We ran HSE06 + one-dimensional multiphonon theory on an Al–Li defect pair (Al_Ga–Li_Ga) in hexagonal gallium mononitride (spin state with total moment 1 μB for defect charge -1 and 0 μB for defect charge -2) (remark: the carrier changes its orbital on the way; such values missed their lab check badly, and real capture can be far faster) and found that its direct non-radiative multiphonon capture cross-section for electrons at 300 K, defect initially in charge state -1 is 2.2e-23 cm², its direct non-radiative multiphonon capture cross-section for electrons at 450 K, defect initially in charge state -1 is 2.4e-22 cm², its nonradiative electron capture coefficient at 300 K, direct multiphonon emission, for a center initially in charge state -1 is 5.7e-16 cm³/s and its E_a of the electron capture cross section around 300 K, defect initially in charge state -1 is 0.14 eV.